[ωB97M-V//r2SCAN+rVV10] BCl3 adsorbed on GaN(0001), with OH on three in four of the top Ga atoms and H2O on the rest, coverage 0.95 per nm², intact (remark: not checked against measurements; the slab has an unscreened polarization field; the surface is metastable, as it has a lower form; at best metastable, as a reacted form is lower in r2SCAN+rVV10; a bond of the surface opens): adsorption energy E_ads (negative = exothermic) = -1.65 eV
[rev-vdW-DF2//r2SCAN+rVV10] NMe3 adsorbed on diamond(100)-(2×1), with one H on each dimer atom, coverage 0.99 per nm², intact (remark: not checked against measurements): adsorption energy E_ads (negative = exothermic) = -0.33 eV
[HSE06-D3//r2SCAN+rVV10] SiH2Cl2 on Si(111) terminated by one CH3 group per surface Si atom, coverage 0.87 per nm², intact (remark: not checked against measurements): adsorption energy E_ads (negative = exothermic) = -0.31 eV
[RPBE//rev-vdW-DF2] TaBr4 on Al-terminated Al3Ta(110) (remark: the same calculation in rev-vdW-DF2 missed its lab check): E_ads (negative if bound) = -1.93 eV, formation energy E_f with respect to solid tantalum and gaseous HBr and H2 = -4.38 eV
[HSE06-D3//r2SCAN+rVV10] Ta(OMe)5 adsorbed on hydroxylated α-Al2O3(0001), with 15.3 bridging OH per nm², coverage 0.73 per nm², intact (remark: not checked against measurements; counts from the monomer, though the vapour can be largely dimers): adsorption energy E_ads (negative = exothermic) = -1.90 eV
[HSE06-D3//r2SCAN+rVV10] SiH2(NEt2)2 adsorbed on bare α-quartz SiO2(0001), closed by siloxane bridges, coverage 0.70 per nm², intact (remark: not checked against measurements): adsorption energy E_ads (negative = exothermic) = -0.71 eV
[RPBE-D3//r2SCAN+rVV10] HfCp(NMe2)3 adsorbed on hydroxylated monoclinic ZrO2(-111), with 4.5 bridging OH per nm², coverage 0.75 per nm², intact (remark: not checked against measurements; at best metastable, as a reacted form is lower in r2SCAN+rVV10): adsorption energy E_ads (negative = exothermic) = -1.07 eV
[HSE06-D3//r2SCAN+rVV10] SiMe3(OEt) adsorbed on bare Cu2O(111), coverage 0.81 per nm², intact (remark: not checked against measurements): adsorption energy E_ads (negative = exothermic) = -1.43 eV
[r2SCAN+rVV10//rev-vdW-DF2] CH3NCO adsorbed on Ru(10-11) (remark: the same calculation in rev-vdW-DF2 missed its lab check): E_ads (negative if bound) = -2.43 eV, ΔE_form (ref. CH4(g), NH3(g), H2O(g), H2(g)) = 1.78 eV
[rev-vdW-DF2] HCN on Si-terminated CoSi2(111) (remark: this method missed its lab check): E_ads (negative if bound) = -1.36 eV, formation energy relative to CH4(g), NH3(g) and H2(g) = 1.85 eV
[rev-vdW-DF2] EtSH adsorbed on bare TiN(111), ending in Ti, coverage 1.08 per nm², intact (remark: the same calculation in r2SCAN+rVV10 missed its lab check; at best metastable, as a reacted form is lower in r2SCAN+rVV10): adsorption energy E_ads (negative = exothermic) = -1.96 eV
[HSE06-D3//r2SCAN+rVV10] adsorbed TiCl4 on fluorinated bixbyite-phase In2O3(111) with an F density of 10.1 nm⁻², coverage 0.56 per nm², intact (remark: not checked against measurements; distant slab atoms move, so it may depend on the cell's size; one of several forms of this termination; at best metastable, as a reacted form is lower in r2SCAN+rVV10; a bond of the surface opens): adsorption energy E_ads (negative = exothermic) = -1.95 eV
[optB88-vdW//rev-vdW-DF2] SiH2F2 on (131)-oriented C54 TiSi2 with a mixed Si/Ti terminating layer (crystal axes chosen so that a < b < c) (remark: the same calculation in rev-vdW-DF2 missed its lab check; some starts fell apart, so it may be short-lived): E_ads (negative if bound) = -1.19 eV, formation energy relative to HF(g), SiH4(g) and H2(g) = -3.77 eV
[rev-vdW-DF2//r2SCAN+rVV10] MoCl5 adsorbed on a free monolayer of MoS2, coverage 0.72 per nm², intact (remark: not checked against measurements): adsorption energy E_ads (negative = exothermic) = -0.48 eV
[HSE06-D3//r2SCAN+rVV10] Hf(NMe2)4 adsorbed on bare AlN(10-10), coverage 0.59 per nm², intact (remark: not checked against measurements; partly dissociated, with a bond stretched by over 18%): adsorption energy E_ads (negative = exothermic) = -6.20 eV
[RPBE-D3//r2SCAN+rVV10] trifluoroacetylacetone (enol) adsorbed on amorphous HfO2 with 6.7 OH per nm², coverage 0.84 per nm², intact (remark: not checked against measurements; one small patch, and a learned potential made the glass; at best metastable, as a reacted form is lower in r2SCAN+rVV10): adsorption energy E_ads (negative = exothermic) = -1.03 eV
[r2SCAN+rVV10] H2 adsorbed on hydroxylated β-Ga2O3(010), with 5.8 terminal OH and 5.8 bridging OH per nm², coverage 0.73 per nm², intact (remark: not checked against measurements): adsorption energy E_ads (negative = exothermic) = -0.12 eV
[optB88-vdW//rev-vdW-DF2] CH3C(CH2)OH adsorbed on Ir(211) (remark: the same calculation in rev-vdW-DF2 missed its lab check): E_ads (negative if bound) = -2.07 eV, formation energy relative to CH4(g), H2O(g) and H2(g) = 1.24 eV
[optB88-vdW//rev-vdW-DF2] SiHCl3 adsorbed on the (110) facet of tetragonal-phase MoSi2 terminated by molybdenum and silicon (remark: the same calculation in rev-vdW-DF2 missed its lab check): E_ads (negative if bound) = -1.77 eV, formation energy relative to HCl(g), SiH4(g) and H2(g) = -4.27 eV
[optB88-vdW//rev-vdW-DF2] CH3NC(CH3)NCH2 on a ScSi(010) surface terminated by both Sc and Si atoms (indexed with c < a < b) (remark: the same calculation in rev-vdW-DF2 missed its lab check; the program warned about an electronic state): E_ads (negative if bound) = -3.45 eV, formation energy relative to CH4(g), NH3(g) and H2(g) = 2.58 eV
[rev-vdW-DF2//r2SCAN+rVV10] CoCp(CO)2 adsorbed on Si0.5Ge0.5(100)-(2×1), with one Cl on each dimer atom, coverage 0.82 per nm², intact (remark: not checked against measurements; one random arrangement of the alloy): adsorption energy E_ads (negative = exothermic) = -0.41 eV
[r2SCAN+rVV10] C2H6 adsorption on Ge(100)-2×1 with a single Cl on each atom of every dimer, coverage 0.78 per nm², intact (remark: not checked against measurements): adsorption energy E_ads (negative = exothermic) = -0.17 eV
[r2SCAN+rVV10//rev-vdW-DF2] Al(C2H5)3 adsorbed on Al-terminated θ-CuAl2(001) precovered with 15.7 Al per nm², 1.46 nm² cell (remark: the same calculation in rev-vdW-DF2 missed its lab check on clean surfaces): E_ads (negative if bound) = -1.32 eV, adsorption energy difference from the bare surface (positive if weaker) = 0.02 eV
[RPBE-D3//r2SCAN+rVV10] WF6 on the (0001) face of hydroxylated hexagonal La2O3 with 10.0 OH/nm², coverage 0.83 per nm², intact (remark: not checked against measurements; partly dissociated, with a bond stretched by over 18%; one of several forms of this termination; the surface is metastable, as it has a lower form; a bond of the surface opens): adsorption energy E_ads (negative = exothermic) = -2.76 eV
[r2SCAN+rVV10//rev-vdW-DF2] CH3CHCH2 adsorbed on Mo/N-terminated β-Mo2N(001) (remark: the same calculation in rev-vdW-DF2 missed its lab check): E_ads (negative if bound) = -1.72 eV, ΔE_form (ref. CH4(g) and H2(g)) = 1.45 eV
[r2SCAN+rVV10//rev-vdW-DF2] BHF2 on W(110) (remark: the same calculation in rev-vdW-DF2 missed its lab check): E_ads (negative if bound) = -1.56 eV, formation energy relative to HF(g), BH3(g) and H2(g) = -4.57 eV
[RPBE] atomic nitrogen on the bare Mo(110) surface, coverage 0.89 per nm² (remark: the same calculation in r2SCAN+rVV10 missed its lab check): adsorption energy E_ads (negative = exothermic) = -6.49 eV, Ead referenced to 0.5 N2 = -1.43 eV
[rev-vdW-DF2] NbCp(CO)4 adsorbed on Si-terminated NbSi2(10-12) precovered with 15.6 Nb per nm², 2.05 nm² cell (remark: this method missed its lab check on clean surfaces; the surface itself rearranges; it may split as it lands): E_ads (negative if bound) = -9.05 eV
[ωB97M-V//r2SCAN+rVV10] CO2 adsorbed on β-Si3N4(0001) with 6.0 OH and 6.0 NH per nm², coverage 0.67 per nm², intact (remark: not checked against measurements; the surface is metastable, as it has a lower form): adsorption energy E_ads (negative = exothermic) = -0.31 eV
[r2SCAN+rVV10] SiMe3(NHSiMe3) adsorbed on amorphous Si2N2O with 1.7 NH2, 3.4 OH and 3.4 NH per nm², coverage 0.85 per nm², intact (remark: not checked against measurements; one small patch, and a learned potential made the glass; the surface is metastable, as it has a lower form): adsorption energy E_ads (negative = exothermic) = -0.87 eV
[RPBE//rev-vdW-DF2] H2 adsorbed on Si-terminated PtSi(011) (axes b < a < c) (remark: the same calculation in rev-vdW-DF2 missed its lab check): E_ads (negative if bound) = 0.01 eV
[vdW-DF2] SiCl2/NiSi(010) adsorption system, bare substrate, Pnma axes with b < a and b < c, coverage 0.89 per nm², intact (remark: not checked against measurements; the thin slab distorts; the surface is metastable, as it has a lower form; at best metastable, as a reacted form is lower in r2SCAN+rVV10): adsorption energy E_ads (negative = exothermic) = -1.88 eV